Simulation summary

- Ge(110) surface covered with adsorbed chlorine, reaction SiH4(g) + Cl* → H* + SiH3Cl(g) (exchange with a surface group; the two bonds swap partners) at a surface Ge atom, 1.36 nm² slab cell: transition-state theory on rev-vdW-DF2//r²SCAN+rVV10 (remark: not checked against measurements; includes the strain of a crowded layer) log10 of the rate of crossing the barrier in s⁻¹ (from the gas at 1 Torr, per free site, 300 °C) -10.7, log10 of the rate of crossing the barrier in s⁻¹ (from the gas at 1 Torr, per free site, 400 °C) -8.7, log10 of the rate of crossing the barrier in s⁻¹ (from the gas at 1 Torr, per free site, 500 °C) -7.2, log10 of the rate constant of crossing the barrier in s⁻¹ (from the adsorbed state, 300 °C) -4.7, log10 of the rate constant of crossing the barrier in s⁻¹ (from the adsorbed state, 400 °C) -2.5, log10 of the rate constant of crossing the barrier in s⁻¹ (from the adsorbed state, 500 °C) -0.8
- amorphous Al2O3 with an areal fluorine density of 7.2 atoms/nm², etch step *AlF2 + HCl(g) → *AlF2-Cl + H (on 1 O) (HCl splitting its H-Cl bond), site whose aluminum atom initially binds F, F, O and O at 1.65, 1.72, 1.79 and 1.82 Å respectively, in-plane cell area 1.11 nm²: transition-state theory on r²SCAN+rVV10 (remark: not checked against measurements; one patch of a glass that a learned potential made; one site of one small amorphous model; the surface is metastable, as it has a lower form) log10 of the rate of crossing the barrier in s⁻¹ (from the gas at 1 Torr, per free site, 250 °C) 0.7, log10 of the rate of crossing the barrier in s⁻¹ (from the gas at 1 Torr, per free site, 600 °C) 1.4, log10 of the rate constant of crossing the barrier in s⁻¹ (from the adsorbed state, 25 °C) -1.5, log10 of the rate constant of crossing the barrier in s⁻¹ (from the adsorbed state, 250 °C) 4.5, log10 of the rate constant of crossing the barrier in s⁻¹ (from the adsorbed state, 600 °C) 7.7
- Si(111), with one H on each top Si atom, etch step (*Si)3Si• + CH2F2(g) → (*Si)3SiF + CH2F(g) (the dangling bond taking F from CH2F2), 1.15 nm² cell: transition-state theory on RPBE//r²SCAN+rVV10 (remark: r2SCAN+rVV10 missed its lab check on barriers; semilocal DFT tends to lower or remove radicals' barriers) log10 of the rate of crossing the barrier in s⁻¹ (from the gas at 1 Torr, per free site, 25 °C) -13.1, log10 of the rate of crossing the barrier in s⁻¹ (from the gas at 1 Torr, per free site, 250 °C) -6.0, log10 of the rate of crossing the barrier in s⁻¹ (from the gas at 1 Torr, per free site, 600 °C) -2.0
- Si(001)-(2×1) with all other surface sites capped by H, reaction SiH4(g) → SiH3* + H* (dissociative adsorption; SiH3 goes to the Ge atom and H to the Si atom) at the two atoms of one dimer (bare Si and bare Ge), 2.36 nm² slab cell: transition-state theory on HSE06-D3(BJ)//r²SCAN+rVV10 (remark: r2SCAN+rVV10 missed its lab check on barriers) log10 of the rate of crossing the barrier in s⁻¹ (from the gas at 1 Torr, per free site, 400 °C) 3.6, log10 of the rate of crossing the barrier in s⁻¹ (from the gas at 1 Torr, per free site, 600 °C) 3.5, log10 of the rate of crossing the barrier in s⁻¹ (from the gas at 1 Torr, per free site, 800 °C) 3.5, log10 of the rate of crossing the barrier in s⁻¹ (from the gas at 1 Torr, per free site, 1000 °C) 3.5, log10 of the rate constant of crossing the barrier in s⁻¹ (from the adsorbed state, 400 °C) 9.9, log10 of the rate constant of crossing the barrier in s⁻¹ (from the adsorbed state, 600 °C) 10.4